DFT results

Formula; System; Method; Remark; Result
an O vacancy holding one H in amorphous In-Sb oxide (In:Sb = 5:1); mean over sites; DD-PBE0 + transition-state theory with r²SCAN prefactors; "a learned potential made the glass; not checked against measurements; in r2SCAN it would probably ionise first at some sites"; "log10 rate constant (s⁻¹) at 100 °C for transfer of H from metal to oxygen forming OH, lowest-barrier path, charge state +1 1.6; log10 rate constant (s⁻¹) at 250 °C for transfer of H from metal to oxygen forming OH, lowest-barrier path, charge state +1 4.8; log10 rate constant (s⁻¹) at 400 °C for transfer of H from metal to oxygen forming OH, lowest-barrier path, charge state +1 6.6"
O_i in a-In-Ga-Zn-O (In:Ga:Zn = 2:1:1); site average; HSE06 (relaxed in HSE06) + transition-state theory with r²SCAN prefactors; "a learned potential made the glass; not checked against measurements; it may sooner change its charge at most sites; a lower hop is often missed"; "log10 of the excess oxide-ion jump frequency per second via the lowest-barrier path, q = -2, at 100 °C 0.8; log10 of the excess oxide-ion jump frequency per second via the lowest-barrier path, q = -2, at 250 °C 4.4"
an O vacancy holding one H in amorphous Sn-Zn oxide (Sn:Zn = 2:1); mean over sites; HISS + transition-state theory with r²SCAN prefactors; "a learned potential made the glass; not checked against measurements"; "lg(k/s⁻¹) for the lowest-barrier H jump from metal to metal at 100 °C in charge state +1 -14.8; lg(k/s⁻¹) for the lowest-barrier H jump from metal to metal at 250 °C in charge state +1 -6.9; lg(k/s⁻¹) for the lowest-barrier H jump from metal to metal at 400 °C in charge state +1 -2.6"
interstitial O in non-crystalline In-Ga oxide of metal ratio In:Ga = 3:1; site average; DD-PBE0 + transition-state theory with r²SCAN prefactors; "a learned potential made the glass; not checked against measurements; it may sooner change its charge at most sites; a lower hop is often missed"; "log10 ν for the lowest-barrier O–O bond handover to another pair of O, ν in s⁻¹, q = 0, at 100 °C -6.3; log10 ν for the lowest-barrier O–O bond handover to another pair of O, ν in s⁻¹, q = 0, at 250 °C -0.6; log10 ν for the lowest-barrier O–O bond handover to another pair of O, ν in s⁻¹, q = 0, at 400 °C 2.5"
interstitial O in amorphous In-Ga-Zn oxide (In:Ga:Zn = 4:1:1); mean over sites; DD-PBE0 + transition-state theory with r²SCAN prefactors; "a learned potential made the glass; not checked against measurements; it may sooner change its charge at most sites; a lower hop is often missed"; "log10 of the excess oxide-ion jump frequency per second via the lowest-barrier path, q = -2, at 100 °C 0.3; log10 of the excess oxide-ion jump frequency per second via the lowest-barrier path, q = -2, at 250 °C 4.0; log10 of the excess oxide-ion jump frequency per second via the lowest-barrier path, q = -2, at 400 °C 6.1"
F_i in a-In-Ga-Zn-O (In:Ga:Zn = 2:1:2); site average; DD-PBE0 + transition-state theory with r²SCAN prefactors; "a learned potential made the glass; not checked against measurements; a lower hop is often missed; one hop doesn't show how mobile it is"; "decimal logarithm of the per-second rate for F hopping to another site over the lowest barrier, charge -1, at 100 °C 2.6; decimal logarithm of the per-second rate for F hopping to another site over the lowest barrier, charge -1, at 250 °C 5.6; decimal logarithm of the per-second rate for F hopping to another site over the lowest barrier, charge -1, at 400 °C 7.2"
amorphous indium gallium oxide (1:1 In:Ga) with one O replaced by F; site average; HSE06 (relaxed in HSE06) + transition-state theory with r²SCAN prefactors; "a learned potential made the glass; not checked against measurements; a lower hop is often missed; one hop doesn't show how mobile it is"; "decimal logarithm of the per-second rate for F hopping to another site over the lowest barrier, charge +1, at 100 °C -3.7; decimal logarithm of the per-second rate for F hopping to another site over the lowest barrier, charge +1, at 250 °C 1.0; decimal logarithm of the per-second rate for F hopping to another site over the lowest barrier, charge +1, at 400 °C 3.6"
interstitial H in non-crystalline In-W oxide of metal ratio In:W = 5:1; site average; DD-PBE0 + transition-state theory with r²SCAN prefactors; "a learned potential made the glass; not checked against measurements"; log10 of the proton hop rate (s⁻¹) to another O, lowest-barrier hop, charge state +1, 100 °C 3.1